Simulation summary

amorphous SiO2 with 4.1 OH per nm², reaction O-H* + MoOF4 → O-MoOF3* + HF at a full inhibitor layer of acetic acid (bound by AcOH + OH* → C2H3O2* + H2O; 3.4 per nm²), less one molecule per cell,, 1.45 nm² cell, gas at 10 Pa | transition-state theory on rev-vdW-DF2//r2SCAN+rVV10 (remark: not checked against measurements; one patch of a glass that a learned potential made; the slab has a lower form; with estimated vibrations) | log10 of the net rate per site in s⁻¹, ignoring competing reactions (250 °C) -2.3 | log10 of the net rate per site in s⁻¹, ignoring competing reactions (400 °C) -2.0 | log10 of the net rate per site in s⁻¹, ignoring competing reactions (550 °C) -1.7
Br-loss channel forming NbBr⁻ in DEA to gaseous NbBr₂ | B2GP-PLYP-D3(BJ)//ωB97X-D3(BJ) (remark: not checked against measurements; a ground state's spin is unsure) | thermochemical threshold energy at 0 K 3.40 eV
gaseous WO(OH)⁻, triplet, anion of: hydroxooxotungsten | ωB97X-D3(BJ) (remark: a ground state's spin is unsure) | harmonic wavenumber (mode 1 of 6 in ascending order) 116 cm-1 | harmonic wavenumber (mode 2 of 6 in ascending order) 291 cm-1 | harmonic wavenumber (mode 3 of 6 in ascending order) 413 cm-1 | harmonic wavenumber (mode 4 of 6 in ascending order) 611 cm-1 | harmonic wavenumber (mode 5 of 6 in ascending order) 975 cm-1 | harmonic wavenumber (mode 6 of 6 in ascending order) 3979 cm-1
gallium zinc oxide (amorphous, 1 Ga per 1 Zn), O atom (bonded to 1 Ga and 3 Zn at 1.85 to 2.43 Å), defect-free, quenched sample 1 | r2SCAN with semicore states (remark: such values missed their lab check; a learned potential made the glass) | quadrupole coupling C_Q of ¹⁷O 4.03 MHz
clean Mo(110), reaction SiH3(NiPr2) → SiH2(NiPr2)* + H* (SiH3(NiPr2) = (diisopropylamino)silane) at a full inhibitor layer of (dimethylamino)trimethylsilane (bound by SiMe3(NMe2) → SiC5H14N* + ½ H2; 2.0 per nm²), 1.54 nm² cell, gas at 10 Pa | transition-state theory on r2SCAN+rVV10 (remark: not checked against measurements; an upper limit; its electronic state is in doubt; other bonds change too; the inhibitors move aside, over an unknown barrier; with estimated vibrations) | log10 of the net rate per site in s⁻¹, ignoring competing reactions (150 °C) 4.3 | log10 of the net rate per site in s⁻¹, ignoring competing reactions (250 °C) 4.3 | log10 of the net rate per site in s⁻¹, ignoring competing reactions (350 °C) 4.3
2H-tungsten diselenide, W-site Ti, 2H polytype, at the measured lattice, charge 0 | r²SCAN (remark: such values missed their lab check, which had only other elements; the ground state's spin is unsure) | initial-state Se 3d binding-energy shift from the perfect crystal (mean over 6 atoms 2.5 Å from the defect's centre) -0.47 eV | initial-state W 4f binding-energy shift from the perfect crystal (mean over 6 atoms 3.3 Å from the defect's centre) -0.15 eV | initial-state Se 3d binding-energy shift from the perfect crystal (mean over 3 atoms 4.1 Å from the defect's centre) -0.09 eV
clean Cu(111), reaction Hf(NO3)4 → HfN4O12* (with its ring open) at a full inhibitor layer of butanethiol (bound by BuSH → C4H9S* + ½ H2; 6.1 per nm²), 1.48 nm² cell | rev-vdW-DF2//r2SCAN+rVV10 (remark: not checked against measurements; a product has no bond to the surface, and might desorb; a surface atom is drawn up, over an unknown barrier) | reaction energy (from the separated reactants to the adsorbed products) 0.54 eV
step in which adsorbed Ti(NH)F₂ and adsorbed H react to give adsorbed Ti(NH)F and adsorbed HF on N/Ti-terminated TiN(100) | RPBE//rev-vdW-DF2 (remark: freeing the products takes more than this barrier; a reactant or product has no intact minimum) | activation barrier from the separately adsorbed reactants 1.95 eV
cyclo-CH₂CH₂CH₂CH₂CH₂CH₂CH₂CH₂_ads at the Ru(0001) surface | detailed balance with unit sticking on rev-vdW-DF2 (remark: this method missed its lab check on binding energies) | log10 of the desorption rate constant in s⁻¹ (200 °C) 7.6 | log10 of the desorption rate constant in s⁻¹ (300 °C) 9.2 | log10 of the desorption rate constant in s⁻¹ (400 °C) 10.2
reaction Si2* → 2 Si* on Ni-terminated δ-Ni2Si(100) (axes b < a < c) | r2SCAN+rVV10//rev-vdW-DF2 (remark: not checked against measurements; the surface itself rearranges) | reaction energy (each species adsorbed separately) 0.41 eV
near-interface Si dangling bond with three Si back-bonds at Al₂O₃/Si(001), 0.9 Å into the Si from interface 1, the upper (001) face of Si against Al2O3, total charge 0, reaction: Si• + H2O → Si-OH + H | HSE06 (remark: one path at one site in one model; the bonds that change differ from those named; the released atom ends up bonded, not free; not checked against measurements) | reverse barrier 1.81 eV
CsHg₂ (Imma), r2SCAN structure, axes a < b < c | HSE06 + Boltzmann transport with a constant mean free path (remark: the same calculation in r2SCAN missed its lab check; a component's sign depends on the scattering that is assumed) | ordinary weak-field Hall coefficient at 295 K (negative if electron-like) (field along a) -2.95 ×10⁻¹⁰ m³/C | ordinary weak-field Hall coefficient at 295 K (negative if electron-like) (field along b) -2.50 ×10⁻¹⁰ m³/C | ordinary weak-field Hall coefficient at 295 K (negative if electron-like) (field along c) 3.73 ×10⁻¹⁰ m³/C | ordinary weak-field Hall coefficient at 295 K (negative if electron-like) (averaged over directions) -0.572 ×10⁻¹⁰ m³/C
Si-terminated bare CoSi₂(111) surface (outermost trilayer Si-Co-Si), N atom (bonded to 2 C and Hf, and to Si of the surface; one of 3 alike) of intact adsorbed Hf(NMe2)4, coverage 0.91 per nm² | PBEsol ΔSCF on r2SCAN+rVV10 geometries (remark: its lab check passed, but had no case like this) | core-level N 1s binding energy (from the Fermi level, calibrated to one measured line) 399.13 eV
a-InGaZnO (In:Ga:Zn = 4:1:1), Ga atom (bonded to 4 O; 3.72 Å from the defect) at an O vacancy (charge +2; the missing O was bonded to 3 In and 1 Zn; nearest metals In at 2.4 Å, In at 2.4 Å, In at 2.5 Å, Zn at 2.5 Å and Zn at 3.2 Å) | r²SCAN (remark: not checked against measurements; a learned potential made the glass; without the cell's charged background, about 0.2 eV higher per unit of positive charge; with the core hole its sign may differ) | initial-state Ga 1s binding-energy shift (relative to its element's mean in the defect-free film) 0.10 eV | initial-state Ga 1s binding-energy shift (relative to the same atom without the defect) -0.11 eV
the reaction CHCHCCHCHC* → CCHCHCCHC* + H* on Ni(111) | RPBE//rev-vdW-DF2 (remark: not checked against measurements) | reaction energy (each species adsorbed separately) -0.08 eV
a-Si₃N₄ with 4.3 NH₂/nm² and 4.3 NH/nm², reaction N-H* + HfCl4 → N-HfCl3* + HCl at a full inhibitor layer of benzenethiol (bound by PhSH + NH2* → C6H5S* + NH3; 3.4 per nm²), 1.16 nm² cell, gas at 10 Pa | transition-state theory on r2SCAN+rVV10 (remark: not checked against measurements; its edge-sharing tetrahedra may be unusually reactive; one patch of a glass that a learned potential made; the slab has a lower form; with estimated vibrations) | log10 of the net rate per site in s⁻¹, ignoring competing reactions (150 °C) -17.1 | log10 of the net rate per site in s⁻¹, ignoring competing reactions (250 °C) -14.2 | log10 of the net rate per site in s⁻¹, ignoring competing reactions (350 °C) -12.2